Calculated properties

When Hf4NbCN4 (R3m) (on the lattice of Ti4NbCN4) is calculated with r2SCAN meta-GGA, the density of states within about 0.2 eV of the Fermi level is 0.247 states/eV per atom.
When triclinic Na8Mo2N4SO3 (#1) (at 5 GPa) is calculated with GGA-PBEsol, the volume is 14.6 Å³ per atom.
We ran HSE06 hybrid DFT on rhombohedral yttrium manganese zinc nitride (Y3Mn3Zn2N2) (#166) and found that its formation energy is -0.46 eV per atom.
When BaCu2S2 (I4/mmm) (+0.75% uniaxial strain along [110]) is calculated with r2SCAN meta-GGA, the mean transverse strain is -0.264 %.
We ran r2SCAN meta-GGA on rhombohedral ZrRh4Ga3 intermetallic (#166) (-2% biaxial strain in the (0001) plane) and found that its volume is 14.3 Å³ per atom.
We ran GGA-PBEsol on orthorhombic Nb3Ru5Ir4 intermetallic (#47) and found that its lowest optical phonon at the zone centre (negative if imaginary) is 97.71 cm⁻¹.
When orthorhombic InAsO4 (indium(III) arsenate) (#20) is calculated with MS2 (remark: doubtful: it relaxed to a cell whose proportions differ from the given one's by over 8%), the calculated smallest direct gap is 2.989 eV.
We ran PBEsol+DMFT on cubic CoPt7 intermetallic (#225) and found that its largest lasting moment of a d shell in the paramagnet is 1.899 μB and its largest instantaneous moment of a d shell is 2.016 μB.
We ran vdW-DF2 on tetragonal ZrSiC2 (#115) (remark: without LO-TO splitting) and found that its highest zone-center phonon frequency is 690 cm⁻¹.
We ran PBEsol+DMFT on trigonal Hf2VS2Se4 (#156) and found that its largest lasting moment of a d shell in the paramagnet is 1.110 μB, its largest instantaneous moment of a d shell is 2.005 μB and its mass enhancement of the quasiparticles is 2.019.
We ran TM on tetragonal CrPd3 intermetallic (#139) (at 10 GPa) and found that its net magnetic moment is 0.66 μB per atom.
When rhombohedral Hg2Pb3SSe4 (#160) is calculated with r2SCAN meta-GGA, the formation energy is -0.35 eV per atom.
We ran WC on V4W (R-3m) (at 4.5 GPa) and found that its density of states within about 0.2 eV of the Fermi level is 1.403 states/eV per atom.
When tetragonal Mn2Ta2CSi2 (#139) is calculated with PET-OMat-S (machine-learned potential), the elastic constant C44 is 77.73 GPa, the Poisson's ratio (Hill average) is 0.284, the longitudinal speed of sound in a polycrystal is 5.877 km/s, the transverse speed of sound in a polycrystal is 3.228 km/s and the elastic Debye temperature is 458.4 K.
We ran BEEF-vdW on SnMoS2Se2 (Pm) (at 2 GPa) and found that its volume is 22.8 Å³ per atom.
When Fe2Pt7 (P-62m) is calculated with GGA-PBEsol, the net magnetic moment is 0.95 μB per atom.
We ran SOGGA on hexagonal Y3IrCuNiAl3 (#189) and found that its formation energy is -0.61 eV per atom.
When monoclinic scandium tantalum sulfide (ScTaS4) (#10) (+1.6% biaxial strain in the (100) plane) is calculated with r2SCAN+D3(BJ), the volume is 21.6 Å³ per atom.
We ran HSE06+D3 on trigonal lithium titanium iodide (Li2TiI6) (#162) and found that its density is 4.540 g/cm³, its mean distance to the nearest neighbour is 2.784 Å, its lattice constant a is 7.098 Å, its lattice constant c is 6.901 Å and its mean distance from the I site to its 3 nearest neighbours is 2.864 Å.
When chi-WCo3 (+2.4% biaxial strain in the (0001) plane) is calculated with optB86b-vdW, the density of states within about 0.2 eV of the Fermi level is 0.795 states/eV per atom, the spin polarisation near the Fermi level is -10.11 % and the largest spin moment on one atom is 0.298 μB.
When Ta8Nb2CrMo (I4/mmm) is calculated with SG4, the density of states within about 0.4 eV of the Fermi level is 1.211 states/eV per atom.
When orthorhombic AgH2OCl (#51) (-1% biaxial strain in the (001) plane) is calculated with HSE06 hybrid DFT, the onset of strong absorption (10 per μm) is 5.228 eV, the reflectance at 589 nm is 8.030 %, the refractive index at 589 nm is 1.791, the extinction coefficient at 589 nm is 0.000, the refractive index at 193 nm is 1.944 and the extinction coefficient at 193 nm is 0.481.
We ran HISS on orthorhombic Na2Ge4O9 (#29) and found that its calculated smallest direct gap is 5.740 eV and its hole mass (harmonic mean over directions) is 2.099 m_e.
When SrZn4Sn (F-43m) is calculated with PET-OMAD-S (machine-learned potential), the formation energy is -0.10 eV per atom.